Calculated properties

formula; space group; theory; density [g/cm³]; energy above competing phases [meV/atom]; cohesive energy [eV/atom]
Cd2MgTe3; Cc; r²SCAN+rVV10; 5.11; 1; 2.67